CsCl-type ruthenium monoaluminide, (110)-plane biaxial strain: -0.8%
functional: PBEsol+SOC
density of states within about 0.2 eV of the Fermi energy: 0.760 states/eV per atom
average electron speed at the Fermi level: 5.661 10⁵ m/s

C9F5N in P-1
functional: r²SCAN+D3(BJ)
atomic volume: 12.9 Å3/atom